Simulation summary

InAlP2 (P-4m2), Au interstitial / DFT-HSE06 (remark: a lower state may be missing; spin-orbit coupling matters here, and is left out; less sure for a partly filled d or f shell; a charge may not be stable; this method missed its lab check) / transition level above valence band (+1/0) 1.65 eV / transition level below conduction band (+1/0) 0.62 eV / transition level above valence band (0/-1) 1.72 eV / transition level below conduction band (0/-1) 0.55 eV
monoclinic gallium oxide, defect pair of Ga-site Zn and Ga-site Zn, in its lowest form at each charge / DFT-HSE06 (remark: its two charges lie on unlike sites or axes; not checked against measurements) / transition level above valence band (0/-1) 1.34 eV / pressure coefficient of the transition level's height above the valence band (0/-1) -13 meV/GPa / pressure coefficient of the transition level's depth below the conduction band (0/-1) 59 meV/GPa
ZB indium phosphide, In-site Ru, net spin 0 μB at charge +1 and 1 μB at charge 0 / DFT-r2SCAN (remark: this method missed its lab check) / transition level above valence band (+1/0) 0.68 eV / transition level below conduction band (+1/0) 0.34 eV
GaAl3P4 (P-43m), Al-site Ca, an ordered alloy / DD-RSH-CAM (remark: not converged with the cell's size; a lower state may be missing; a charge may not be stable; this method missed its lab check) / transition level above valence band (+1/0) 0.11 eV / transition level below conduction band (+1/0) 2.36 eV
Bi3SbTe6 (R-3m), Te-site F, an ordered alloy, on the 3a site with 6 Bi neighbours at a mean 3.26 Å / r2SCAN+rVV10 with HSE06 band edges (remark: spin-orbit coupling matters here, and is left out; this method missed its lab check) / transition level above valence band (+1/-1) 0.55 eV / transition level below conduction band (+1/-1) 0.15 eV
Sn adatom on freestanding monolayer 1T-PtSe2 / rev-vdW-DF2 (remark: such values missed their lab check) / transition level above valence band (+2/+1) -0.23 eV / transition level below conduction band (+2/+1) 1.53 eV / transition level relative to the vacuum level (+2/+1) -6.09 eV / transition level above valence band (+1/0) 0.29 eV / transition level below conduction band (+1/0) 1.01 eV / transition level relative to the vacuum level (+1/0) -5.57 eV
Ga7AlAs8 (F-43m), Al-site Bi, an ordered alloy / r2SCAN with HSE06 band edges (remark: spin-orbit coupling matters here, and is left out) / transition level above valence band (+2/+1) 0.30 eV / transition level below conduction band (+2/+1) 1.18 eV / transition level above valence band (+1/0) 0.87 eV / transition level below conduction band (+1/0) 0.61 eV
cubic ceria, Ce-site Ru / DFT-HSE06 (remark: not converged with the cell's size; less sure for a partly filled d or f shell; r2SCAN misplaces the host's 4f levels; a charge may not be stable; the host's gap may be too narrow) / transition level above valence band (-2/-3) 3.22 eV / transition level below conduction band (-2/-3) 0.40 eV
substitutional defect Si_S in an unsupported 1T-ZrS2 sheet one monolayer thick / r2SCAN+rVV10 + spin-orbit coupling (remark: depends on the cell's size; such values missed their lab check) / transition level above valence band (+1/0) 1.32 eV / transition level below conduction band (+1/0) 0.17 eV / transition level relative to the vacuum level (+1/0) -5.44 eV
3R-indium monoselenide, Au interstitial / G₀W₀@r2SCAN + r2SCAN+rVV10 relaxation energies (remark: a lower state may be missing; spin-orbit coupling matters here, and is left out; less sure for a partly filled d or f shell; a charge may not be stable; not converged with the cell's size; not checked against measurements) / transition level above valence band (0/-1) 1.17 eV
α-quartz silica, defect pair of Si-site Zr and an O interstitial, net spin 1 μB at charge -1 and 0 μB at charge -2, in a metastable form at charge -2 / DD-r2SCAN / transition level above valence band (-1/-2) 6.13 eV / transition level below conduction band (-1/-2) 4.45 eV
sapphire (alumina), defect pair of Al-site Si and a H interstitial, net spin 1 μB at charge -1 and 0 μB at charge -2, in a metastable form at charge -2 / DFT-r2SCAN (remark: this method missed its lab check) / transition level above valence band (-1/-2) 6.53 eV / transition level below conduction band (-1/-2) 0.62 eV
B-niobium pentoxide, Nb-site Sr / DD-RSH-CAM / transition level above valence band (+3/+1) 1.86 eV / transition level below conduction band (+3/+1) 2.96 eV / transition level above valence band (+1/0) 2.08 eV / transition level below conduction band (+1/0) 2.74 eV / transition level above valence band (0/-1) 2.37 eV / transition level below conduction band (0/-1) 2.45 eV
α-germanium, defect pair of As on a lattice site and a single vacancy, net spin 1 μB at charge 0 and 0 μB at charge -1 / DD-r2SCAN (remark: the spin is unsure; depends on the cell's size) / transition level above valence band (0/-1) 0.16 eV / transition level below conduction band (0/-1) 0.54 eV
additional Co atom in phosphosilicate glass (PSG) containing one P atom for every eight Si atoms, mean over cells' lowest sites / HSE06 on r2SCAN geometries (remark: not checked against measurements; the glass is a bond-switching model) / transition level above valence band (+2/+1) 3.10 eV / transition level above valence band (+1/0) 4.20 eV / transition level above valence band (0/-1) 5.49 eV
Al2SbAs (P-4m2), Ar interstitial, an ordered alloy / G₀W₀@r2SCAN + r2SCAN+rVV10 relaxation energies (remark: the carriers may be the host's own; a charge may not be stable; a lower state may be missing; spin-orbit coupling matters here, and is left out; not converged with the cell's size; not checked against measurements) / transition level above valence band (+2/0) 0.04 eV
diamond cubic silicon, defect pair of Pt on a lattice site and an O interstitial, net spin 0 μB at charge 0 and 1 μB at charge -1 / HISS (remark: this method missed its lab check) / transition level above valence band (0/-1) 1.08 eV / transition level below conduction band (0/-1) 0.35 eV
rock-salt lead selenide (Fm-3m), Se-site F / r2SCAN+rVV10 with HSE06 band edges + a hydrogenic model with r2SCAN's band mass (remark: spin-orbit coupling matters here, and is left out; this method missed its lab check) / transition level above valence band (+1/0) 0.72 eV / transition level below conduction band (+1/0) 0.00 eV
HfZrO4 (Pc), La on Zr's site, net spin 2 μB at charge +1 and 1 μB at charge 0 / DD-r2SCAN (remark: the same atoms are lower as another defect; the host itself traps this carrier about as well) / transition level above valence band (+1/0) 0.91 eV / transition level below conduction band (+1/0) 5.42 eV
Ni interstitial in amorphous SiBCN with an H content of 8%, mean over cells' lowest sites / DFT-r2SCAN (remark: not checked against measurements; the glass is a bond-switching model; the guest binds to a flaw of the glass in some cells; charge or spin leaves the guest in some cells) / transition level above valence band (+1/0) 0.91 eV
4H-silicon carbide, defect pair of Si-site Ti and a C interstitial, in its lowest form at each charge / DFT-r2SCAN (remark: not checked against measurements) / transition level above valence band (0/-1) 1.79 eV / pressure coefficient of the transition level's height above the valence band (0/-1) 11 meV/GPa / pressure coefficient of the transition level's depth below the conduction band (0/-1) -9 meV/GPa
rhombohedral lanthanum aluminate (R-3c), Al-site Fe, net spin 3 μB at charge +2 and 2 μB at charge +1 / DFT-HSE06 (remark: the spin is unsure) / transition level above valence band (+2/+1) 0.87 eV / transition level below conduction band (+2/+1) 4.59 eV
InAl3As4 (P-43m), Al-site La, an ordered alloy / r2SCAN with HSE06 band edges + a polaron self-interaction correction (remark: not converged with the cell's size; less sure for a partly filled d or f shell; may be too deep) / transition level above valence band (+1/0) 0.12 eV / transition level below conduction band (+1/0) 2.03 eV
monoclinic hafnium oxide, defect pair of Hf-site In and a H interstitial, in its lowest form at each charge / DFT-r2SCAN (remark: the pair may not be bound; not checked against measurements) / transition level above valence band (0/-2) 3.55 eV / pressure coefficient of the transition level's height above the valence band (0/-2) 17 meV/GPa / pressure coefficient of the transition level's depth below the conduction band (0/-2) -12 meV/GPa
zinc-blende aluminum phosphide, Al-site Ir / G₀W₀@r2SCAN + r2SCAN relaxation energies (remark: spin-orbit coupling matters here, and is left out; less sure for a partly filled d or f shell; a doubtful quasiparticle; not converged with the cell's size; not checked against measurements) / transition level above valence band (+1/0) 1.36 eV
rutile tin dioxide (P42/mnm), Sn-site Na / DD-RSH-CAM (remark: the host's gap may be too wide) / transition level above valence band (0/-1) 2.27 eV / transition level below conduction band (0/-1) 1.87 eV
beta-silicon nitride, defect pair of Si-site Ge and Si-site P, net spin 0 μB at charge -1 and 1 μB at charge -2, in a metastable form at charge -2 / DFT-HSE06 (remark: it has rearranged away from the named sites; one charge is never the lowest (negative U)) / transition level above valence band (-1/-2) 5.43 eV / transition level below conduction band (-1/-2) 0.34 eV
2H-MoSe2 (P63/mmc), I on Se's site / r2SCAN+rVV10 with HSE06 band edges (remark: not converged with the cell's size; a charge may not be stable; this method missed its lab check) / transition level above valence band (0/-1) 1.30 eV / transition level below conduction band (0/-1) 0.09 eV
ferroelectric lithium niobate, Cl interstitial / DD-RSH-CAM (remark: a lower state may be missing; the guest may have taken a host atom's site; an unsure finite-size correction; this method missed its lab check) / transition level above valence band (+5/+3) 2.31 eV / transition level below conduction band (+5/+3) 3.89 eV
Sb interstitial in amorphous SiBCN with an H content of 8%, mean over cells' lowest sites / HSE06 on r2SCAN geometries (remark: not checked against measurements; the glass is a bond-switching model; the guest binds to a flaw of the glass in some cells; charge or spin leaves the guest in some cells; an electronic state is unsure) / transition level above valence band (+3/+1) 1.07 eV / transition level above valence band (0/-1) 2.21 eV
wurtzite GaN (P63mc), P on N's site next to interstitial F, net spin 0 μB at charge +3 and 1 μB at charge +2, in a metastable form at charge +3 / HISS (remark: it has rearranged away from the named sites; one charge is never the lowest (negative U); this method missed its lab check) / transition level above valence band (+3/+2) 0.41 eV / transition level below conduction band (+3/+2) 3.65 eV
hexagonal lanthanum oxide, La-site Fe / DD-RSH-CAM (remark: less sure for a partly filled d or f shell; r2SCAN misplaces the host's 4f levels; the host's gap may be too wide; this method missed its lab check) / transition level above valence band (-1/-2) 5.53 eV / transition level below conduction band (-1/-2) 0.70 eV / transition level above valence band (-2/-3) 5.78 eV / transition level below conduction band (-2/-3) 0.45 eV